Task: estimate the LDA on r2SCAN geometries result for 1/6[11-2](111) slip in ZnTe (space group #216) (in the glide set, under 3% compressive strain along the plane's normal, counting the work against that constant stress) (remark: not checked against measurements).
Answer: unstable stacking fault energy (relaxed only along the normal) 822 mJ/m² and fault energy after the whole slip (relaxed only along the normal) 36.1 mJ/m²

Q: What does HSE06 on r2SCAN geometries give for 1/3[-12-10](10-10) slip in InN (space group #186) (between atomic planes 2.05 Å apart, with 10×10²⁰ free holes per cm³) (remark: not checked against measurements; the cell has little or no gap)?
A: The unstable stacking fault energy (relaxed only along the normal) is 1615 mJ/m².

Task: estimate the RPBE on r2SCAN geometries result for slip by [001] on (100) in RuAl (space group Pm-3m) (remark: not checked against measurements).
Answer: unstable stacking fault energy (relaxed only along the normal) 1772 mJ/m²

Q: What does PBEsol on r2SCAN geometries give for 1/2[1-10](111) slip in InP (space group #216) (in the shuffle set, under 3% compressive strain along the plane's normal, counting the work against that constant stress) (remark: not checked against measurements)?
A: The unstable stacking fault energy (relaxed only along the normal) is 878 mJ/m².